DFT results

Formula	Symmetry	Theory	Result	experimental value
tetragonal BFO	-	DSH	net magnetic moment 0.0 μB per atom	BiFeO3 (perovskite): saturation moment per atom 0.01 μB (in a saturating field, 5 K, weak ferromagnetism of canted antiferromagnet, epitaxial film, SQUID magnetometry)
Sn2NiCoCa	I-4m2, no. 119	DFT-PBEsol	Young's modulus (Hill average) 58.09 GPa; elastic constant C11 110.4 GPa; elastic constant C12 47.61 GPa; elastic constant C13 72.18 GPa; elastic constant C33 128.0 GPa; elastic constant C44 15.66 GPa	-